Computed values

Calculations on Pb2ZrCaO6 in F-43m, cubic (in the unit cell of CaTiPb2O6) with PBEsol yield an energy at which optical absorption first reaches 10 per micrometre of 3.876 eV, an optical reflectivity at a wavelength of 589 nm of 19.10 %, a RI at 589 nm of 2.553, an optical extinction coefficient at a wavelength of 589 nm of 0.000, a RI at 193 nm of 2.150 and an optical extinction coefficient at a wavelength of 193 nm of 1.516.
With MS-B86bl, we obtain for Ir4As4TeS3 in R3, rhombohedral an energy at which optical absorption first reaches 10 per micrometre of 2.075 eV, an optical reflectivity at a wavelength of 589 nm of 45.68 %, a RI at 589 nm of 5.115, an optical extinction coefficient at a wavelength of 589 nm of 0.519, a RI at 193 nm of 1.975 and an optical extinction coefficient at a wavelength of 193 nm of 2.505.
Calculations on Au2SrGeS4 in I222, orthorhombic with evGW0@r²SCAN yield an energy at which optical absorption first reaches 10 per micrometre of 3.393 eV, an optical reflectivity at a wavelength of 589 nm of 22.28 %, a RI at 589 nm of 2.788, an optical extinction coefficient at a wavelength of 589 nm of 0.008, a RI at 193 nm of 2.446 and an optical extinction coefficient at a wavelength of 193 nm of 1.760.
With r2SCAN, we obtain for BiInCsH in P3m1, trigonal an energy at which optical absorption first reaches 10 per micrometre of 1.627 eV, an optical reflectivity at a wavelength of 589 nm of 30.29 %, a RI at 589 nm of 3.303, an optical extinction coefficient at a wavelength of 589 nm of 0.661, a RI at 193 nm of 0.804 and an optical extinction coefficient at a wavelength of 193 nm of 1.675.
Calculations on Sc4P2SbAsO16 in Immm, orthorhombic (uniaxially strained by +1.2% along [010]) with PBEsol yield an energy at which optical absorption first reaches 10 per micrometre of 4.465 eV, an optical reflectivity at a wavelength of 589 nm of 15.36 %, a RI at 589 nm of 2.286, an optical extinction coefficient at a wavelength of 589 nm of 0.076, a RI at 193 nm of 2.285 and an optical extinction coefficient at a wavelength of 193 nm of 0.841.
With r2SCAN, we obtain for SrKP in P4/nmm, tetragonal an energy at which optical absorption first reaches 10 per micrometre of 2.406 eV, an optical reflectivity at a wavelength of 589 nm of 24.72 %, a RI at 589 nm of 2.966, an optical extinction coefficient at a wavelength of 589 nm of 0.177, a RI at 193 nm of 0.769 and an optical extinction coefficient at a wavelength of 193 nm of 1.236.
With PBEsol, we obtain for LiAgCrO4 in I-4 an energy at which optical absorption first reaches 10 per micrometre of 1.812 eV, an optical reflectivity at a wavelength of 589 nm of 31.09 %, a RI at 589 nm of 3.030, an optical extinction coefficient at a wavelength of 589 nm of 1.161, a RI at 193 nm of 1.749 and an optical extinction coefficient at a wavelength of 193 nm of 1.031.
Calculations on pyrochlore Bi2Sn2O7 in Fd-3m (+2% uniaxial strain along [110]) with r2SCAN yield an energy at which optical absorption first reaches 10 per micrometre of 3.950 eV, an optical reflectivity at a wavelength of 589 nm of 17.35 %, a RI at 589 nm of 2.428, an optical extinction coefficient at a wavelength of 589 nm of 0.000, a RI at 193 nm of 2.058 and an optical extinction coefficient at a wavelength of 193 nm of 1.954.
With PBEsol, we obtain for AlBiO3 in R3m, rhombohedral an energy at which optical absorption first reaches 10 per micrometre of 3.357 eV, an optical reflectivity at a wavelength of 589 nm of 21.07 %, a RI at 589 nm of 2.697, an optical extinction coefficient at a wavelength of 589 nm of 0.000, a RI at 193 nm of 2.242 and an optical extinction coefficient at a wavelength of 193 nm of 1.984.
With HSE06, we obtain for BaSrTl2I6 in R3 (+1.5% uniaxial strain along [0001]) an energy at which optical absorption first reaches 10 per micrometre of 4.535 eV, an optical reflectivity at a wavelength of 589 nm of 11.22 %, a RI at 589 nm of 2.007, an optical extinction coefficient at a wavelength of 589 nm of 0.000, a RI at 193 nm of 1.699 and an optical extinction coefficient at a wavelength of 193 nm of 1.569.
Calculations on C5N4 in R3c with mTASK yield an energy at which optical absorption first reaches 10 per micrometre of 7.712 eV, an optical reflectivity at a wavelength of 589 nm of 5.306 %, a RI at 589 nm of 1.599, an optical extinction coefficient at a wavelength of 589 nm of 0.000, a RI at 193 nm of 1.913 and an optical extinction coefficient at a wavelength of 193 nm of 0.000.
With DD-RSH-CAM, we obtain for Nb2Mg3O8 in C2/m, monoclinic an energy at which optical absorption first reaches 10 per micrometre of 8.063 eV, an optical reflectivity at a wavelength of 589 nm of 8.341 %, a RI at 589 nm of 1.812, an optical extinction coefficient at a wavelength of 589 nm of 0.000, a RI at 193 nm of 2.072 and an optical extinction coefficient at a wavelength of 193 nm of 0.000.
With r²SCAN+D3(BJ), we obtain for InLuS3 in Cmc21, orthorhombic an energy at which optical absorption first reaches 10 per micrometre of 3.431 eV, an optical reflectivity at a wavelength of 589 nm of 20.03 %, a RI at 589 nm of 2.620, an optical extinction coefficient at a wavelength of 589 nm of 0.000, a RI at 193 nm of 2.261 and an optical extinction coefficient at a wavelength of 193 nm of 1.393.
Calculations on Rb2SnH5F in I4mm with HSE06 yield an energy at which optical absorption first reaches 10 per micrometre of 5.556 eV, an optical reflectivity at a wavelength of 589 nm of 6.630 %, a RI at 589 nm of 1.694, an optical extinction coefficient at a wavelength of 589 nm of 0.000, a RI at 193 nm of 2.155 and an optical extinction coefficient at a wavelength of 193 nm of 0.424.
With GW (G0W0@PBE), we obtain for AuSbS2 in Pnma, orthorhombic an energy at which optical absorption first reaches 10 per micrometre of 1.830 eV, an optical reflectivity at a wavelength of 589 nm of 43.25 %, a RI at 589 nm of 4.572, an optical extinction coefficient at a wavelength of 589 nm of 1.086, a RI at 193 nm of 1.781 and an optical extinction coefficient at a wavelength of 193 nm of 1.960.
With revM11, we obtain for In2Rb2As2O in C2/m, monoclinic an energy at which optical absorption first reaches 10 per micrometre of 5.820 eV, an optical reflectivity at a wavelength of 589 nm of 12.19 %, a RI at 589 nm of 2.072, an optical extinction coefficient at a wavelength of 589 nm of 0.000, a RI at 193 nm of 2.899 and an optical extinction coefficient at a wavelength of 193 nm of 0.307.
Calculations on Mg3BN3 in P4/mmm, tetragonal ((001)-plane biaxial strain: +2%, cell clamped out of plane) with mBJ yield an energy at which optical absorption first reaches 10 per micrometre of 4.441 eV, an optical reflectivity at a wavelength of 589 nm of 11.67 %, a RI at 589 nm of 2.037, an optical extinction coefficient at a wavelength of 589 nm of 0.032, a RI at 193 nm of 2.335 and an optical extinction coefficient at a wavelength of 193 nm of 0.569.
With PBEsol, we obtain for SrAsH in R3m, rhombohedral an energy at which optical absorption first reaches 10 per micrometre of 1.673 eV, an optical reflectivity at a wavelength of 589 nm of 33.60 %, a RI at 589 nm of 3.479, an optical extinction coefficient at a wavelength of 589 nm of 0.947, a RI at 193 nm of 1.695 and an optical extinction coefficient at a wavelength of 193 nm of 1.865.
Calculations on KCuC2 in P4/mmm with r²SCAN0 yield an energy at which optical absorption first reaches 10 per micrometre of 4.073 eV, an optical reflectivity at a wavelength of 589 nm of 9.337 %, a RI at 589 nm of 1.880, an optical extinction coefficient at a wavelength of 589 nm of 0.000, a RI at 193 nm of 1.395 and an optical extinction coefficient at a wavelength of 193 nm of 1.055.
With HSE06, we obtain for LiNaRb4B2P4 in Cm, monoclinic an energy at which optical absorption first reaches 10 per micrometre of 2.907 eV, an optical reflectivity at a wavelength of 589 nm of 17.60 %, a RI at 589 nm of 2.445, an optical extinction coefficient at a wavelength of 589 nm of 0.000, a RI at 193 nm of 1.622 and an optical extinction coefficient at a wavelength of 193 nm of 1.119.
Calculations on HfLaSbO6 in P312, trigonal (+0.5% biaxial strain parallel to (11-20)) with PBEsol0 yield an energy at which optical absorption first reaches 10 per micrometre of 6.613 eV, an optical reflectivity at a wavelength of 589 nm of 8.992 %, a RI at 589 nm of 1.857, an optical extinction coefficient at a wavelength of 589 nm of 0.000, a RI at 193 nm of 2.336 and an optical extinction coefficient at a wavelength of 193 nm of 0.059.
Calculations on MoPF6 in R-3, rhombohedral with r2SCAN yield an energy at which optical absorption first reaches 10 per micrometre of 3.693 eV, an optical reflectivity at a wavelength of 589 nm of 11.54 %, a RI at 589 nm of 2.029, an optical extinction coefficient at a wavelength of 589 nm of 0.000, a RI at 193 nm of 1.382 and an optical extinction coefficient at a wavelength of 193 nm of 0.175.
Calculations on LiSeAsS in Cm (+1% biaxial strain in the (100) plane) with PBEsol yield an energy at which optical absorption first reaches 10 per micrometre of 0.621 eV, an optical reflectivity at a wavelength of 589 nm of 50.94 %, a RI at 589 nm of 2.523, an optical extinction coefficient at a wavelength of 589 nm of 2.856, a RI at 193 nm of 2.064 and an optical extinction coefficient at a wavelength of 193 nm of 1.782.
With rev-vdW-DF2, we obtain for SnS2 in P-6m2, hexagonal an energy at which optical absorption first reaches 10 per micrometre of 2.144 eV, an optical reflectivity at a wavelength of 589 nm of 29.92 %, a RI at 589 nm of 3.356, an optical extinction coefficient at a wavelength of 589 nm of 0.428, a RI at 193 nm of 1.779 and an optical extinction coefficient at a wavelength of 193 nm of 2.781. Experimentally, SnS2 (P-3m1) has a refractive index of 2.85 (in the basal plane).
Calculations on ordered Mg0.4Hg0.6S in I-4m2, tetragonal with HSE06 yield an energy at which optical absorption first reaches 10 per micrometre of 2.946 eV, an optical reflectivity at a wavelength of 589 nm of 22.19 %, a RI at 589 nm of 2.756, an optical extinction coefficient at a wavelength of 589 nm of 0.244, a RI at 193 nm of 2.413 and an optical extinction coefficient at a wavelength of 193 nm of 0.715.
With PBEsol, we obtain for Ba3As2S8 in P-3m1, trigonal ((0001)-plane biaxial strain: +1.5%, cell clamped out of plane) an energy at which optical absorption first reaches 10 per micrometre of 2.858 eV, an optical reflectivity at a wavelength of 589 nm of 23.04 %, a RI at 589 nm of 2.831, an optical extinction coefficient at a wavelength of 589 nm of 0.189, a RI at 193 nm of 2.001 and an optical extinction coefficient at a wavelength of 193 nm of 2.120.
With HSE06, we obtain for MoMg2O5 in Cmcm, orthorhombic an energy at which optical absorption first reaches 10 per micrometre of 4.103 eV, an optical reflectivity at a wavelength of 589 nm of 14.20 %, a RI at 589 nm of 2.209, an optical extinction coefficient at a wavelength of 589 nm of 0.000, a RI at 193 nm of 1.500 and an optical extinction coefficient at a wavelength of 193 nm of 0.949.
Calculations on Ta2O5 in C2/m (+4.5% shear strain between [001] and [010]) with r2SCAN (remark: doubtful: it relaxed to a cell whose proportions differ from the given one's by over 8%) yield an energy at which optical absorption first reaches 10 per micrometre of 4.239 eV, an optical reflectivity at a wavelength of 589 nm of 11.30 %, a RI at 589 nm of 2.013, an optical extinction coefficient at a wavelength of 589 nm of 0.000, a RI at 193 nm of 2.279 and an optical extinction coefficient at a wavelength of 193 nm of 1.108. In the lab, unstrained Ta2O5 (phase not stated) shows a refractive index of 2.27 (at 488 nm).
With SOGGA11-X, we obtain for chalcopyrite CuBSe2 an energy at which optical absorption first reaches 10 per micrometre of 5.243 eV, an optical reflectivity at a wavelength of 589 nm of 19.55 %, a RI at 589 nm of 2.586, an optical extinction coefficient at a wavelength of 589 nm of 0.000, a RI at 193 nm of 3.388 and an optical extinction coefficient at a wavelength of 193 nm of 1.566.
Calculations on Pb2HfMgO6 in F-43m, cubic with HSE06 yield an energy at which optical absorption first reaches 10 per micrometre of 4.542 eV, an optical reflectivity at a wavelength of 589 nm of 13.75 %, a RI at 589 nm of 2.179, an optical extinction coefficient at a wavelength of 589 nm of 0.000, a RI at 193 nm of 2.451 and an optical extinction coefficient at a wavelength of 193 nm of 1.470.
With r2SCAN, we obtain for Al2In3Sb3As2 in Cm, monoclinic an energy at which optical absorption first reaches 10 per micrometre of 1.910 eV, an optical reflectivity at a wavelength of 589 nm of 40.43 %, a RI at 589 nm of 4.316, an optical extinction coefficient at a wavelength of 589 nm of 0.849, a RI at 193 nm of 0.941 and an optical extinction coefficient at a wavelength of 193 nm of 2.293.
With B1WC, we obtain for Ga2SeSTe in Cc, monoclinic (+3% shear, axes [010] and [001]) an energy at which optical absorption first reaches 10 per micrometre of 3.200 eV, an optical reflectivity at a wavelength of 589 nm of 20.98 %, a RI at 589 nm of 2.691, an optical extinction coefficient at a wavelength of 589 nm of 0.000, a RI at 193 nm of 2.338 and an optical extinction coefficient at a wavelength of 193 nm of 2.112.